DFT results

Compound; System; Functional; Remark; Result
aqueous Si–Si hydrolysis of the silicon model cluster Si(OH)2F–SiH3; associative reaction in pure water with 3 more waters included explicitly; LC-ωPBE-D3(BJ)/SMD//B3LYP-D4; this method missed its lab check; "overall free-energy barrier ΔG‡ (25 °C, largest climb from the reactants or any earlier minimum) 99.8 kJ mol⁻¹; log10 of the per-bond transition state theory rate in s⁻¹ at 25 °C in pure H2O -4.7"
bare cubic TaN(100), distorted; "etch step *NH + HCl(g) → Cl (on 1 Ta) + *NH-H (HCl splitting its H-Cl bond; once the site has reacted with 1 HCl), A = 1.54 nm² per surface cell"; RPBE//r²SCAN+rVV10; "not checked against measurements; a barrierless path may exist; its electronic state is in doubt; the ideal slab's distortion is peculiar to this cell"; "E_a from the adsorbed state 0.31 eV; transition-state energy relative to the separated reactants 0.49 eV; barrier height for the reverse reaction 2.21 eV; max_(i<j) (E_j − E_i) along the reaction path 0.49 eV"
polar orthorhombic ZrO2 (space group 29) with cation-site Ba at 3.12% and compensating O vacancies on 1.56% of the O sublattice; (111) film, +3% biaxial strain, Zr31BaO63 SQS cell, homogeneous polarization switching via the tetragonal phase; HSE06 on r²SCAN+rVV10 geometries; "not checked against measurements; the tetragonal structure is distorted; the reversed state isn't stable"; barrier to the t-phase 10.9 meV per formula unit
gas-phase dissociative electron attachment e⁻ + WCl5(NEtMe) → WCl5⁻ + NEtMe; -; PBE0-D3(BJ)//ωB97X-D3(BJ); not checked against measurements; thermochemical threshold at 0 K -1.20 eV
amorphous Al2O3 surface with an OH density of 7.2 nm⁻²; reaction Mo(MeCp)(CO)2(NO) → Mo(MeCp)(CO)(NO)* + CO (Mo(MeCp)(CO)2(NO) = dicarbonyl(methylcyclopentadienyl)(nitrosyl)molybdenum), cell footprint 1.11 nm², gas pressure set to 10 Pa; transition-state theory on ωB97M-V//r²SCAN+rVV10; "r2SCAN+rVV10 missed its lab check on sticking probabilities; one patch of a glass that a learned potential made; the slab has a lower form"; "Arrhenius E_a of the reaction from the adsorbed state at 250 °C 1.06 eV; common logarithm of the forward reaction rate coefficient (per second, from the adsorbed state) at 250 °C 1.7; log10 of the backward rate constant (s⁻¹) at 250 °C 4.6; log10 of the reactive uptake coefficient at 250 °C -5.6"
reaction SiH2I2* → SiH2I* + I* on Si-terminated PtSi(011) (axes b < a < c) precovered with 6.3 Cl per nm²; lateral cell area: 1.58 nm²; r²SCAN+rVV10//rev-vdW-DF2; "not checked against measurements; the surface itself rearranges"; ΔE of reaction with adsorbates at infinite separation 0.35 eV
Ru(0001), with a quarter layer of O in hcp hollows (2×2); "N atom (bonded to 2 C and Si; one of 2 alike) of intact adsorbed SiMe2(NMe2)2, coverage 0.99 per nm²"; PBEsol ΔSCF on r²SCAN+rVV10 geometries; its lab check passed, but had no case like this; N 1s core-electron binding energy (CEBE) from E_F on a scale anchored to one measured line 398.52 eV
AlCl3 on the unhydroxylated clean wz-ZnO(10-10) surface; associative (non-dissociative) adsorption at 0.75 nm⁻²; r²SCAN+rVV10; -; "substrate deformation energy E_def,sub 1.99 eV; adsorbate deformation energy 2.49 eV; E_int between the deformed adsorbate and surface -8.23 eV; non-local van der Waals contribution to the adsorption energy -0.45 eV; change in zero-point vibrational energy on adsorption 0.04 eV; highest harmonic ν̃ of the adsorbate 546 cm^-1"